According to hybrid DFT (HSE06), rhombohedral Mg2Cd5STe6 in R3m, No. 160 (under biaxial strain of +2.4% in the (0001) plane, other dimensions fixed) has a computed band gap Eg of 1.2 eV.
According to HSEsol+SOC, cubic Rh3Ga in Pm-3m, No. 221 has a computed band gap Eg of 0.0 eV.
At the DFT-PBEsol level, cubic LaYRuPd in F-43m, No. 216 shows a computed band gap Eg of 0.0 eV.
At the HSE03 level, hexagonal HfAgZn in P-6m2, No. 187 shows a computed band gap Eg of 0.0 eV.
At the hybrid DFT (HSE06) level, A15 Ta3Ge in Pm-3n, No. 223 shows a computed band gap Eg of 0.0 eV. As measured, it has a band gap of 0 eV (A15 (Cr3Si type), a metal, no gap).
At the HISS level, monoclinic TlLiMg3O4 in Cm, No. 8 shows a computed band gap Eg of 4.5 eV.
At the hybrid DFT (HSE06) level, KCdCl2Br in P4/mmm shows a computed band gap Eg of 2.7 eV.
According to DFT-PBEsol, cubic Cu6SiO8 in F-43m, No. 216 has a computed band gap Eg of 0.0 eV.